Formula & Space group & Functional & C44 [GPa] & C55 [GPa] & C66 [GPa] & C15 [GPa] & C25 [GPa] & C35 [GPa] \\
\hline
TiSbS4 & C2/m & r²SCAN+rVV10 & 40.9 & 30.0 & 22.8 & -10.7 & -13.2 & -38.5 \\